According to r2SCAN, BaSc2F8 (barium scandium fluoride) (C2, monoclinic) has a density of 3.85 g/cm³, an energy above competing phases of 23 meV/atom and a cohesive energy of 5.80 eV/atom.
According to r2SCAN, LiY2AlO (P4/mmm) has a net moment of 0.0 μB per atom.
According to r2SCAN, the Mn-Co compound Mn4Co3 (R-3, rhombohedral) has a volume of 12 Å³ per atom.
At the PBEsol level, the (110) surface plane of Ti4As3 (titanium arsenide) (I-43d, cubic) shows a work function of 3.3 eV.
According to HSE06, MgTe2O5 (Pbcn) has a calculated band gap of 3.3 eV.
According to HSE06, Ba2SrTeO6 (R-3, rhombohedral) has a calculated least direct gap of 5.41 eV and a calculated band gap with spin-orbit coupling of 5.29 eV.
According to the RPA on a reaction (on r2SCAN's orbitals), Na2PdH4 (sodium palladium hydride) (I4/mmm, tetragonal) has an energy to give off H2 by the RPA of 0.49 eV per molecule.
At the r2SCAN level, KTlSe3 (potassium thallium selenide) (Cmc21, orthorhombic) shows a shear modulus of 8 GPa and a Young's modulus of 21 GPa.
At the derived from the RPA on the spins' coupling (on r2SCAN+U's orbitals) level, Tl2MoF5 (thallium molybdenum fluoride) (Pnma, orthorhombic) shows a lead of the best antiparallel order over parallel spins by the RPA of 26 meV per magnetic atom.
At the r2SCAN level, YScO2(O2) (Cm) shows a bulk modulus of 172 GPa.
According to HSE06, C2H9P2O6N (P-1) has a calculated band gap of 7.5 eV.
According to r2SCAN, the (111) surface plane of Ta-Nb-Re compound Ta4NbRe3 (Pmmm, orthorhombic) has a work function of 4.4 eV.